DFT results

Q: What does HSE06 on r2SCAN+rVV10 geometries give for an (100)-oriented 180° domain boundary in polar orthorhombic ZrO2, space group Pca2_1 (wall preserving the tetragonal pattern but offsetting the polar layers by half a cell, Δa/a = 0% and Δb/b = -3% at right angles to the polar axis) (remark: not checked against measurements; the saddle didn't converge)?
A: The barrier for the whole wall to move one step, with oxygen staying in its cation tetrahedron is 1.8 mJ/m².